- Cu$_{2}$ZnSnS$_{3}$Se (P1, No. 1): r²SCAN a 5.480 Å, unit cell dimension b 5.485 Å, c-axis lattice parameter 6.709 Å, density 4.902 g/cm³, mean NN distance 2.335 Å
- Cu$_{3}$RhAl$_{4}$ (Cmmm, No. 65): HISS calculated band-gap energy 0.00 eV
- TaZr$_{2}$Mn (Immm, No. 71), at the lattice parameters of TaNb$_{2}$Mn: HSE06 N(E) within ~0.2 eV of E$_{F}$ 0.661 states/eV per atom, ⟨v$_{F}$⟩ 4.360 10⁵ m/s
- W$_{3}$VSi$_{2}$C$_{6}$ (P3m1, No. 156), at 5 GPa: r²SCAN a 3.088 Å, c-axis lattice parameter 16.73 Å, density 8.786 g/cm³, mean NN distance 1.932 Å, shortest center-to-vertex distance in the Si coordination polyhedron 1.866 Å, longest Si–neighbour distance in the first coordination sphere 1.939 Å
- Ba$_{3}$Y (Fm$\bar{3}$m, No. 225): PET-OMat-S (machine-learned potential) average volume per atom 52.6 Å³/atom
- HfMoCN (P31m, No. 157): PET-OMAD-S (machine-learned potential) formation energy -0.61 eV atom⁻¹
- BaNaAuF$_{6}$ (C2, No. 5): WC calculated band-gap energy 1.90 eV
- Al3GaPAsSb2 (Amm2): PBEsol formation energy -0.24 eV atom⁻¹
- FrKF$_{2}$ (R$\bar{3}$m, No. 166), (0001) plane strained biaxially by -1.2%: PBEsol average volume per atom 23.0 Å³/atom
- BaHfAs$_{2}$ (R$\bar{3}$m, No. 166): HSE06 N(E) within ~0.2 eV of E$_{F}$ 0.093 states/eV per atom, G$_{Hill}$ 43.34 GPa, E$_{Hill}$ 107.4 GPa, C$_{11}$ 117.6 GPa, C$_{12}$ 32.63 GPa, C$_{13}$ 46.60 GPa
- MnBeZn$_{2}$O$_{4}$ (I$\bar{4}$2m, No. 121): PBE0 (remark: without LO-TO splitting) highest Γ-point phonon frequency 658 cm^-1
- TiMo$_{5}$Ge$_{2}$ (P$\bar{4}$m2, No. 115): HSE06 formation energy -0.32 eV atom⁻¹